{"formula": "D8m W5Si3", "xc": "SevenNet-l3i5 (machine-learned potential)", "average volume per atom [A^3/atom]": 14.6}
{"formula": "Ni3Ag2Cu2", "sg": "C2/m", "case": "on the lattice of Pd3Ag2Cu2", "xc": "DFT (LDA)", "net magnetic moment μ [μB per atom]": 0.00}
{"formula": "Na3Cu3Sb2Se2S6", "sg": "P1", "xc": "MACE-MPA-0 (machine-learned potential)", "heat of formation [eV/atom]": -0.48}
{"formula": "ordered Ge0.875Si0.125", "sg": "P-4m2, no. 115", "case": "(001) biaxial strain, ε = -2.4%", "xc": "DFT-r2SCAN", "strain-induced change in total energy [meV atom⁻¹]": 13.03, "mean in-plane stress σ_∥ (positive = tensile) [GPa]": -3.820}
{"formula": "WMoS2Se2", "sg": "P-6m2", "xc": "r2SCAN+D3(BJ)", "harmonic mean of the directional hole effective masses [m_e]": 0.765}
{"formula": "In2GaAlP4", "sg": "P3m1", "xc": "r2SCAN+D3(BJ)", "Θ_D (elastic) [K]": 373.6}
{"formula": "Pb3SSe2", "sg": "P-3m1, no. 164", "case": "(0001) biaxial strain, ε = -1.5%", "xc": "DFT (LDA)", "strain-induced change in total energy [meV atom⁻¹]": 3.305, "mean in-plane stress σ_∥ (positive = tensile) [GPa]": -1.365}
{"formula": "cesium rubidium mercury antimonide (Cs2Rb2HgSb2)", "sg": "R-3m, no. 166", "case": "+2% (0001) biaxial strain, out-of-plane dimension fixed", "xc": "RS-DDH", "theoretical direct band gap [eV]": 1.681}
{"formula": "ordered CuZn0.5Cd0.5GaS3", "sg": "P1, no. 1", "case": "(001) biaxial strain, ε = -2.4%", "xc": "DFT-r2SCAN", "average volume per atom [A^3/atom]": 19.2}
{"formula": "Ag2CdGeO3Se", "sg": "Cm, no. 8", "xc": "DFT-PBEsol", "frequency of the lowest Γ-point optical mode (negative values denote imaginary frequencies) [cm⁻¹]": 31.01}
{"formula": "GaAl6Sb4As3", "sg": "R3m, no. 160", "xc": "DFT-r2SCAN", "theoretical direct band gap [eV]": 0.679}
{"formula": "copper indium manganese selenide (Cu2InMnSe4)", "sg": "I-42m, no. 121", "xc": "MACE-MPA-0 (machine-learned potential)", "K_0 [GPa]": 54}
{"formula": "Co2PdGeSi2", "sg": "P4/mmm", "xc": "DFT-r2SCAN", "average volume per atom [A^3/atom]": 12.2}
{"formula": "C10F8", "sg": "P21/c", "xc": "rVV10", "theoretical bandgap energy [eV]": 2.90}
{"formula": "ordered Ba0.5Sr0.5MgIn3", "sg": "C222, no. 21", "case": "(001) biaxial strain, ε = -4.5%", "xc": "DFT-r2SCAN", "DOS within ~0.2 eV of E_F [states/eV per atom]": 0.322, "strain-induced change in total energy [meV atom⁻¹]": 35.63, "mean in-plane stress σ_∥ (positive = tensile) [GPa]": -4.665}
{"formula": "Pb2MgSe3", "sg": "Immm", "case": "+1% biaxial strain in the (001) plane", "xc": "DFT-HSE06", "electron effective mass m* [m_e]": 0.21}
{"formula": "Mo-Rh-Ni compound Mo2RhNi8", "sg": "C2/m, no. 12", "xc": "DFT-r2SCAN", "DOS within ~0.4 eV of E_F [states/eV per atom]": 1.013}
{"formula": "Ti6C3N2", "sg": "C2/m, no. 12", "xc": "DFT-PBEsol", "heat of formation [eV/atom]": -1.35}
{"formula": "Y-Cu-Al-In compound Y3Cu3AlIn2", "sg": "Amm2, no. 38", "case": "ordering with Amm2 symmetry, 33% of pairs unlike", "xc": "DFT-PBEsol", "DOS within ~0.4 eV of E_F [states/eV per atom]": 0.532, "energy measured from that of the Amm2 ordering with an unlike-pair fraction of 67% [meV atom⁻¹]": 2.915}
{"formula": "zirconium gallium carbide (Zr5Ga2C3)", "sg": "R-3m, no. 166", "xc": "DFT-PBEsol", "frequency of the lowest Γ-point optical mode (negative values denote imaginary frequencies) [cm⁻¹]": 60.66}
{"formula": "ordered ZrSe0.75Te1.25", "sg": "Cm, no. 8", "xc": "rev-vdW-DF2", "heat of formation [eV/atom]": -0.94}
{"formula": "YPdAl5", "sg": "P4/mmm", "xc": "r2SCAN+D3(BJ)-ATM", "DOS within ~0.2 eV of E_F [states/eV per atom]": 0.284}
{"formula": "W-Ru-Ti compound W3Ru4Ti", "sg": "I4/mmm, no. 139", "xc": "DFT-PBEsol", "K_0 [GPa]": 298}
{"formula": "TeI4", "sg": "I4_1/amd, no. 141", "case": "uniaxially strained by +2.25% along [001], zero transverse strain", "xc": "rev-vdW-DF2", "harmonic mean of the directional hole effective masses [m_e]": 1.455, "strain-induced change in total energy [meV atom⁻¹]": 1.105, "uniaxial stress (+ tensile, − compressive) [GPa]": 0.406}
{"formula": "hafnium vanadium sulfide (Hf2VS6)", "sg": "R-3, no. 148", "case": "(0001) biaxial strain, ε = +3%", "xc": "HSE06+D3(BJ)", "remark": "doubtful: the run may have ended in a false, metastable or unconverged electronic or spin state", "theoretical bandgap energy [eV]": 0.00}
{"formula": "CdZnS2", "sg": "P-4m2", "case": "-0.8% biaxial strain in the (110) plane", "xc": "HSE06@PBE", "theoretical direct band gap [eV]": 2.492}
{"formula": "CB4Cl6O", "sg": "R3m", "case": "+3% shear strain between [0001] and [11-20]", "xc": "DD-RSH-CAM", "theoretical direct band gap [eV]": 7.781}
{"formula": "Zr4P", "sg": "Pm-3m", "xc": "WC", "DOS within ~0.2 eV of E_F [states/eV per atom]": 1.114}
{"formula": "Fe-Co compound FeCo5", "sg": "Cmmm, no. 65", "xc": "DFT-r2SCAN", "K_0 [GPa]": 207}
{"formula": "In4N3P", "sg": "Cc, no. 9", "xc": "SCAN", "remark": "doubtful: it includes the strain energy of another functional's geometry", "total-energy difference E − E(ordered Pm) [meV atom⁻¹]": 3.149}
{"formula": "Ir-Co-Ni compound Ir5CoNi2", "sg": "I4/mmm, no. 139", "xc": "DFT (LDA)", "theoretical bandgap energy [eV]": 0.00}
{"formula": "potassium silver mercury sulfide (KAgHgS2)", "sg": "C2/m, no. 12", "case": "(010) biaxial strain, ε = -1.5%", "xc": "DFT-PBEsol", "remark": "doubtful", "harmonic mean of the directional hole effective masses [m_e]": 0.201}